* amorphous ZnSnO3, reaction Zn-O + NH3 → Zn-NH2 + H-O of one molecule with one Zn-O bond, at one 2.01 Å bond picked for a low transition state, with the attacked Zn bonded to 4 O, and the leaving O to 2 Sn and 1 Zn at angles of 98° and 132° to the bond: r2SCAN on r2SCAN+rVV10 geometries (remark: barely checked against measurements; a learned potential made the glass; other bonds change too; probably about 0.2 eV too low, to judge by coupled cluster on molecules; the search is unsure in glasses with a metal; a higher saddle may lie on the way) activation barrier ΔE‡ referenced to the molecule's most stable precursor state at the bond 0.60 eV
* β-phase Si3N4 (0001) surface functionalized with fluorine at 6.0 atoms/nm² and NH at 6.0 groups/nm², etch step (*N)2SiF2 + CHF3(g) → (*N)SiF3 + *N(CHF2) (CHF3 breaking the Si-N back bond; once the site has reacted with 1 HF; the site also has a dative bond to *NH2), 1.50 nm² slab model: HSE06-D3(BJ)//r2SCAN+rVV10 (remark: r2SCAN+rVV10 missed its lab check on barriers) activation energy from the adsorbed state 3.07 eV, energy of the transition state with respect to the infinitely separated reactants 2.85 eV, Ea,rev 2.37 eV, effective barrier (largest energy rise from an earlier to a later state along the pathway) 3.07 eV